First-principles data

RhIrBaP₂ (No. 119); MACE-MPA-0 (machine-learned potential); volume: 20.5 Å^3/atom
(101̄0)-oriented GaNiHf surface (No. 189), 11.8 Å film; DFT-HSE06; computed energy gap: 0.00 eV
ScZrZn3 (Cmcm); DFT-r2SCAN; E_form: -0.34 eV atom⁻¹
ZrS₂IBr (No. 2); r2SCAN+D3(BJ); average electron effective mass: 2.25 m0
CuAg₂SiS₄ (No. 82), Al_Si, 1 in 4; BEEF-vdW; average DOS within approximately ±0.4 eV of the Fermi level: 0.635 states/eV per atom
RuMoV (No. 129); BEEF-vdW (remark: doubtful: it includes the strain energy of another functional's geometry); E_form: -0.11 eV atom⁻¹
Hf₃SSe₅ (No. 8); B3LYP; computed energy gap: 1.64 eV
(112̄0)-oriented K₆O₂Se surface (No. 162), 10.3 Å film; DFT-HSE06; computed lowest direct band-gap energy E_dir: 1.650 eV
Hf4NbC5 (I4/m), (100) surface, 7.2 Å film; DFT-HSE06; computed energy gap: 0.00 eV
(110)-oriented Ni₂Ge₃O₈ surface (No. 12), 9.8 Å film; vdW-DF2 (remark: doubtful: it includes the strain energy of another functional's geometry); surface energy σ: 1.15 J/m^2
MgNb2Rh3 (P4/mmm); DFT-r2SCAN; volume: 15.4 Å^3/atom
(001)-oriented InNaSi₂O₆ pyroxene surface, 5.1 Å film; DFT-PBEsol; surface energy σ: 1.27 J/m^2
CsTiO6I (P312), (11-20) surface, 5.2 Å film; DFT-PBEsol; computed energy gap: 2.10 eV
(101̄0)-oriented Sn₂CaTe₃ surface (No. 164), 7.7 Å film; DFT-HSE06; computed energy gap: 0.91 eV
Ta₅BGe₃ (No. 193), neutral Cᵢ, 36-atom cell; HSE12s; average DOS within approximately ±0.4 eV of the Fermi level: 0.336 states/eV per atom
(110)-oriented Fe₃Ta₂La surface (No. 123), 10.7 Å film; DFT-PBEsol; magnetic moment: 0.23 μB per atom
CrV2MoO6 (R3), Al substituting for Mo, 1 in 4; GW (G₀W₀@r2SCAN) (remark: not the ground state; doubtful); computed largest gap near EF: 0.821 eV; computed ε(lowest unoccupied) − ε(highest occupied): 0.821 eV
Co₂Fe₃CrY₂C₂ (No. 69); PET-OMat-S (machine-learned potential); shear modulus (VRH average): 77.85 GPa; E_Hill: 199.2 GPa; largest normal-mode wavenumber at the simulation cell's Brillouin-zone center: 573.1 1/cm; energy of mixing ΔE_mix (reference states: YFe₂CoC and YCr₂CoC, both in space group P4/mmm): 2.881 meV/atom; Poisson's ratio (Voigt–Reuss–Hill average): 0.279; longitudinal sound velocity vl (polycrystalline): 5.928 km s⁻¹
ZrReSe4 (P-1), neutral Zr-on-Re antisite, 36-atom cell, from the pure elements; PET-OMat-S (machine-learned potential) (remark: doubtful: it includes the strain energy of another functional's geometry); defect formation enthalpy ΔHf: -2.74 eV
HfZrTi3N5 (I4mm), neutral Ti vacancy (site 1 of 3), 50-atom cell, from the pure elements; DFT-PBEsol; defect formation enthalpy ΔHf: 2.69 eV
K2MgSnTe4 (I-42m); DFT-PBEsol (remark: without LO-TO splitting); top zone-centre optical mode: 248 1/cm
(110)-oriented SnRuMn₂ surface (No. 216), 8.6 Å film; DFT-r2SCAN (remark: doubtful: it includes the strain energy of another functional's geometry); surface energy σ: 1.08 J/m^2
orthorhombic Bi₂SiO₅ (No. 36), Ti_Bi, 1 in 8; DFT-PBEsol (remark: doubtful: the moment doesn't fit the electron count, so bands are partly filled on this k-mesh); computed largest gap near EF: 2.788 eV; computed ε(lowest unoccupied) − ε(highest occupied): 0.000 eV
Ag2O3 (Fdd2), Pd substituting for Ag, 1 in 12; PET-OMat-S (machine-learned potential); substitution energy: -0.67 eV